First-principles data

1. reaction Ru(CH2CHCH2)2(cod)(g) + 3/2 (CH3)3CNH2(g) → Ru(s) + 37/6 CH3CHCH2(g) + 3/2 HCN(g), cod: 1,5-cyclooctadiene: optB88-vdW//rev-vdW-DF2 (remark: this method missed its lab check, putting depositions too far uphill) reaction energy (electronic) 3.52 eV, Gibbs free energy of reaction at 200 °C and 1 bar partial pressure of each gas -1.94 eV, Gibbs free energy of reaction at 300 °C and 1 bar partial pressure of each gas -2.97 eV, Gibbs free energy of reaction at 400 °C and 1 bar partial pressure of each gas -3.99 eV
2. Mo(s) growth from the gas-phase reactants MoCl4 + 2 H2 with 4 HCl as the gaseous by-product: r2SCAN+rVV10//rev-vdW-DF2 (remark: this method missed its lab check, putting depositions too far uphill) reaction energy (electronic) 0.83 eV, Gibbs free energy of reaction at 200 °C and 1 bar partial pressure of each gas 0.26 eV, Gibbs free energy of reaction at 300 °C and 1 bar partial pressure of each gas 0.14 eV, Gibbs free energy of reaction at 400 °C and 1 bar partial pressure of each gas 0.01 eV
3. reaction RhCl(PF3)2(g) + 1/2 H2O(g) → Rh(s) + 2 PF3(g) + 1/4 O2(g) + HCl(g): r2SCAN+rVV10//rev-vdW-DF2 (remark: this method missed its lab check, putting depositions too far uphill) reaction energy (electronic) 1.60 eV, Gibbs free energy of reaction at 200 °C and 1 bar partial pressure of each gas 0.24 eV, Gibbs free energy of reaction at 300 °C and 1 bar partial pressure of each gas 0.00 eV, Gibbs free energy of reaction at 400 °C and 1 bar partial pressure of each gas -0.24 eV